crystal & method & remark & reaction Gibbs free energy at 298 K and 1 bar [kJ/mol] & reaction Gibbs free energy at 500 K and 1 bar [kJ/mol] & reaction Gibbs free energy at 700 K and 1 bar [kJ/mol] \\
\hline
gas-phase reaction TaCl5(AsH3) → TaCl5 + AsH3 & ωB97M-V//PBE0-D3(BJ) & not checked against measurements & 2 & -28 & -58 \\